monoclinic Hf3S5Se [Cm] by r²SCAN+D3(BJ) → lowest zone-center optical phonon frequency (negative if imaginary) 53.06 cm⁻¹
cubic MgScIrNi [F-43m] by HISS → lowest zone-center optical phonon frequency (negative if imaginary) 152.8 cm⁻¹
orthorhombic LaBiAl2O6 [Imm2], +1.5% uniaxial strain along [100] by r2SCAN → lowest zone-center optical phonon frequency (negative if imaginary) 38.86 cm⁻¹
orthorhombic NbTiSi2 [Pmn21] by PET-MAD-S 1.6 (machine-learned potential) → lowest zone-center optical phonon frequency (negative if imaginary) 158.7 cm⁻¹
monoclinic Y3Zn2CdIn6 [C2/m], +2% uniaxial strain along [010], other dimensions held by PET-OMAD-S (machine-learned potential) → lowest zone-center optical phonon frequency (negative if imaginary) 29.46 cm⁻¹
tetragonal PbZn3O4 [P-4m2] by vdW-DF2 → lowest zone-center optical phonon frequency (negative if imaginary) 41.07 cm⁻¹
tetragonal CaCoAlSi2 [I-4m2] by MACE-MPA-0 (machine-learned potential) → lowest zone-center optical phonon frequency (negative if imaginary) 125.2 cm⁻¹
InAl3Sb2P2 [P3m1], +1% uniaxial strain along [1-100] by r2SCAN → lowest zone-center optical phonon frequency (negative if imaginary) 42.38 cm⁻¹
trigonal Ga8N5P3 [P3m1] by PET-OMat-S (machine-learned potential) → lowest zone-center optical phonon frequency (negative if imaginary) 43.61 cm⁻¹
trigonal Ca2LaO3 [P-3m1] by r2SCAN → lowest zone-center optical phonon frequency (negative if imaginary) 116.4 cm⁻¹
tetragonal CoPt2Pd [P4/mmm] by PET-OMat-S (machine-learned potential) → lowest zone-center optical phonon frequency (negative if imaginary) 79.74 cm⁻¹
monoclinic Zn2Si2Bi3Sb [C2] by PBEsol → lowest zone-center optical phonon frequency (negative if imaginary) 33.79 cm⁻¹
InGa3As4 [R3m] by PET-OMat-S (machine-learned potential) → lowest zone-center optical phonon frequency (negative if imaginary) 37.84 cm⁻¹
monoclinic cesium bisulfide (CsHS) [P21/m] by BEEF-vdW → lowest zone-center optical phonon frequency (negative if imaginary) 26.96 cm⁻¹
tetragonal ordered Cd0.5Mg0.5Se [P4/mmm] by HSE06 → lowest zone-center optical phonon frequency (negative if imaginary) 53.79 cm⁻¹
monoclinic ordered GaP0.5Sb0.5 [Cm] by PBEsol → lowest zone-center optical phonon frequency (negative if imaginary) 45.68 cm⁻¹
tetragonal CaLi2Zn2 [I4/mmm] by r2SCAN → lowest zone-center optical phonon frequency (negative if imaginary) -76.08 cm⁻¹
monoclinic TaAu5 [C2/m], at 3 GPa by r2SCAN → lowest zone-center optical phonon frequency (negative if imaginary) 38.39 cm⁻¹
tetragonal TaZn2Al [P4/mmm] by HISS+SOC → lowest zone-center optical phonon frequency (negative if imaginary) 156.8 cm⁻¹
tetragonal Mn3Ga, -1% uniaxial strain along [001] by r2SCAN → lowest zone-center optical phonon frequency (negative if imaginary) 184.3 cm⁻¹
rhombohedral CaBi2SnO6 [R3], at 6 GPa by PBEsol → lowest zone-center optical phonon frequency (negative if imaginary) 89.98 cm⁻¹, average ε_∞ 5.803, long-wavelength index of refraction (isotropic average) 2.409, birefringence n_∥ − n_⊥ relative to the optic axis -0.088
monoclinic CaSbN [P21/m] by PET-OMAD-S (machine-learned potential) → lowest zone-center optical phonon frequency (negative if imaginary) 77.38 cm⁻¹
Ta3W2Mo [P4/mmm] by PBEsol → lowest zone-center optical phonon frequency (negative if imaginary) 69.41 cm⁻¹
BeCdSeTe [Pmm2] by PBEsol → lowest zone-center optical phonon frequency (negative if imaginary) 64.28 cm⁻¹
Hf2Ti2O [P4/mmm], on the lattice of Hf2Zr2O by MACE-MPA-0 (machine-learned potential) → lowest zone-center optical phonon frequency (negative if imaginary) -55.52 cm⁻¹
L12 niobium trialuminide by PET-OMAD-S (machine-learned potential) → lowest zone-center optical phonon frequency (negative if imaginary) 207.1 cm⁻¹
LaHfCu2 [P4/mmm], on the lattice of LaHfRh2 by PET-OMat-S (machine-learned potential) → lowest zone-center optical phonon frequency (negative if imaginary) 61.53 cm⁻¹
trigonal TlSiS3 [P-31m], +1% biaxial strain in the (0001) plane by vdW-DF3-opt1 → lowest zone-center optical phonon frequency (negative if imaginary) 24.95 cm⁻¹
cubic Rh2CuAl [Fm-3m] by PBEsol → lowest zone-center optical phonon frequency (negative if imaginary) 182.0 cm⁻¹
monoclinic CdHg2In3Sb3Se3 [Cm] by MACE-MPA-0 (machine-learned potential) → lowest zone-center optical phonon frequency (negative if imaginary) 22.72 cm⁻¹
rhombohedral Sb2Se2Te [R3m], -1.2% uniaxial strain along [1-100] by r²SCAN+D3(BJ) → lowest zone-center optical phonon frequency (negative if imaginary) 45.43 cm⁻¹
tetragonal Ba2CuAuO4 [P4/mmm] by SevenNet-0 (machine-learned potential) → lowest zone-center optical phonon frequency (negative if imaginary) 57.97 cm⁻¹